First-principles data

When Mn$_2$FeN$_3$ (C2/c) is calculated with r²SCAN, the maximum on-site magnetic moment is 3.30 μ_B, the μ$_{0M}$ is 0.00 T and the energy advantage of parallel spin alignment over the best alternative arrangement is -266.6 meV per magnetic atom.